DFT results

wurtz-stannite Cu<sub>2</sub>MgSiS<sub>4</sub>, aluminum atom occupying a magnesium lattice site; r2SCAN with HSE06 band edges; number of unpaired electrons (q = +1): 0.00; number of unpaired electrons (q = 0): 1; number of unpaired electrons (q = -1): 0.00; number of unpaired electrons (q = -3): 0.00
ordered Hf<sub>0.5</sub>Zr<sub>0.5</sub>O<sub>2</sub> (Pc, monoclinic), complex of a magnesium atom occupying a hafnium lattice site and an aluminum atom occupying a zirconium lattice site, alloy in an ordered configuration; HSE06 (remark: Al_Zr–Mg_Hf can rearrange into a lower defect; shallow levels aren't counted); q<sub>min</sub> (most negative stable charge): -3 e
Ga<sub>2</sub>TeS<sub>2</sub> (I4<sub>1</sub>md, tetragonal), missing gallium atom; r2SCAN+rVV10 with HSE06 band edges; zero-phonon line energy E<sub>ZPL</sub> for capture of a hole by the defect with charge -2: 1.98 eV; reorganisation energy λ for hole capture by a centre of charge -2: 1.01 eV; ⟨ħω⟩ (h⁺ capture, initial q = -2): 11 meV; HR factor S, lower limit (h⁺ capture, charge state -2): 95.1; ΔE<sub>b</sub> (classical, nonradiative hole capture, q = -2): 0.23 eV; peak emission energy E<sub>em</sub> for hole capture at charge -2 (if radiative): 0.97 eV
ZnPtF<sub>6</sub> (R-3, rhombohedral), dysprosium atom occupying a platinum lattice site; r2SCAN with HSE06 band edges (remark: further charges may be stable); emission FWHM at 300 K for electron capture in charge state 0: 0.59 eV
Ba(AsF6)2 (P1), self-trapped electron; r2SCAN+rVV10; polaron binding energy: 2.01 eV; trap level below the conduction band edge: 4.59 eV; lattice distortion energy: 2.58 eV; hopping energy barrier E<sub>hop</sub>: 1.01 eV
AgCuZnSiTe4 (I-4), Al on Si's site; HSE06; charge-state transition level (1-/0) referenced to the VBM: 0.04 eV; charge-state transition level (1-/0) under the CBM: 0.94 eV
4H-silicon carbide, complex of oxygen at an interstitial site and a scandium atom occupying a silicon lattice site; HSE06; charge-state transition level (0/1+) referenced to the VBM: 0.26 eV; charge-state transition level (0/1+) under the CBM: 2.88 eV; charge-state transition level (1-/0) referenced to the VBM: 1.15 eV; charge-state transition level (1-/0) under the CBM: 1.99 eV; charge-state transition level (3-/1-) referenced to the VBM: 2.88 eV; charge-state transition level (3-/1-) under the CBM: 0.26 eV
cubic yttria, complex of a hafnium atom occupying an yttrium lattice site and a hafnium atom occupying an yttrium lattice site; HSE06; net spin moment at charge +2: 0 μ_B; net spin moment at charge +1: 1 μ_B; net spin moment at charge 0: 0 μ_B; net spin moment at charge -1: 1 μ_B
zinc blende cadmium telluride, complex of a missing tellurium atom and a gallium atom occupying a cadmium lattice site; HSE06; net spin moment at charge +3: 0 μ_B; net spin moment at charge +1: 0 μ_B; net spin moment at charge -1: 0 μ_B
Sn5TeSe4 (I4), (100) surface, ending in half a plane of SnTe over SnSe, from the bulk band edges; r2SCAN+rVV10; ionization energy: 4.37 eV
hafnium silicate (HfSiO<sub>4</sub>) (I4<sub>1</sub>/amd, tetragonal), complex of a fluorine atom occupying an oxygen lattice site and an aluminum atom occupying a silicon lattice site; r²SCAN (remark: Al_Si–F_O(-2) has rearranged away from the named sites; the host may rearrange around Al_Si–F_O(-2)); metastable charge-state transition level (2-/1-) referenced to the VBM: 5.05 eV
MgTe (F-43m), O on Te's site; r2SCAN+rVV10 with HSE06 band edges; zero-phonon line energy E<sub>ZPL</sub> for capture of a hole by the defect with charge -1: 2.84 eV; reorganisation energy λ for hole capture by a centre of charge -1: 0.20 eV; ⟨ħω⟩ (h⁺ capture, initial q = -1): 36 meV; HR factor S, lower limit (h⁺ capture, charge state -1): 5.5; ΔE<sub>b</sub> (classical, nonradiative hole capture, q = -1): 8.75 eV; peak emission energy E<sub>em</sub> for hole capture at charge -1 (if radiative): 2.64 eV
CdCON<sub>2</sub>H<sub>4</sub>Cl<sub>2</sub> (P-1, triclinic), small hole polaron; r2SCAN+rVV10; polaron binding energy: 0.77 eV; energy level above the valence band maximum: 2.11 eV; lattice distortion energy: 1.34 eV
YMnAlO<sub>5</sub> (Pbam, orthorhombic), (010) slab, top layer half a plane of Y, then half a plane of O, half a plane of O, half a plane of Y and Al; r2SCAN+U; filled surface-state level above E<sub>v</sub>: 0.81 eV; unoccupied surface-state position below the conduction band edge: 0.68 eV; tensile surface stress τ averaged over in-plane directions: -0.1 N/m
β-gallium(III) oxide (C2/m, monoclinic), complex of an oxygen interstitial and a fluorine atom occupying an oxygen lattice site; HSE06 (remark: the host may rearrange around F_O–O_i(+1)); net spin moment at charge +1: 0 μ_B
monosodium phosphoramidate (NaPO<sub>3</sub>NH<sub>3</sub>) (P6<sub>3</sub>, hexagonal), missing sodium atom; r2SCAN with HSE06 band edges (remark: further charges may be stable); zero-phonon line for electron capture in charge state 0: 5.22 eV; lattice relaxation energy for electron capture by the 0 charge state: 1.48 eV; mean phonon energy of the q → q − 1 electron-capture transition with q = 0: 112 meV; S (Huang–Rhys, lower bound) for e⁻ capture at q = 0: 13.2; classical nonradiative multiphonon (NMP) barrier for electron capture in charge state 0: 2.37 eV; luminescence band maximum for radiative capture of an electron by the defect with charge 0: 3.74 eV
CdAl<sub>4</sub>As<sub>4</sub>Se (R3m, rhombohedral), oxygen atom occupying an arsenic lattice site, on the 3a site, fractional coordinates 0, 0, 0.05; r2SCAN with HSE06 band edges; zero-phonon line for electron capture in charge state 0: 1.28 eV; lattice relaxation energy for electron capture by the 0 charge state: 0.93 eV; mean phonon energy of the q → q − 1 electron-capture transition with q = 0: 17 meV; S (Huang–Rhys, lower bound) for e⁻ capture at q = 0: 56.1; classical nonradiative multiphonon (NMP) barrier for electron capture in charge state 0: 0.03 eV
K<sub>4</sub>ZnAs<sub>2</sub> (R-3m, rhombohedral); r2SCAN+rVV10 with HSE06 band edges; p-type doping limit above the VBM: 0.73 eV; E<sub>C</sub> − E<sub>F</sub> at the n-type dopability limit: -1.09 eV
RbEr2Cu3S5 (Cmcm), (130) surface, ending in Cu over Rb, from the bulk band edges; r²SCAN (remark: 4f levels left out); ionization energy: 4.26 eV
Ga<sub>2</sub>GeSe (I-42d, tetragonal), nitrogen atom occupying a germanium lattice site, at the chemical potential limit most favorable to the defect; r2SCAN with HSE06 band edges; defect formation energy at mid-gap: 1.88 eV
YMo6Se8 (R-3), (11-20) surface, ending in half a plane of Se over half a plane of Se and Mo; r²SCAN; work function Φ: 5.15 eV
Ba3Er2Cu2PtO10 (C2/m), (100) surface, ending in ErO2 over O; r²SCAN (remark: 4f levels left out); filled surface-state level above E<sub>v</sub>: 0.49 eV; tensile surface stress τ averaged over in-plane directions: -0.2 N/m
defect chalcopyrite HgAl<sub>2</sub>Se<sub>4</sub>, silicon atom occupying an aluminum lattice site, crystallographic site 2c, frac. coords. [0, 0.5, 0.25]; r2SCAN with HSE06 band edges; charge-state transition level (0/1+) referenced to the VBM: 2.39 eV; charge-state transition level (0/1+) under the CBM: 0.02 eV
CaAg<sub>0.75</sub>Pt<sub>0.25</sub>Sb (Pnma, orthorhombic), disordered solid solution; r²SCAN; mean Ag–Sb NN distance: 2.80 angstrom; mean Pt–Sb NN distance: 2.68 angstrom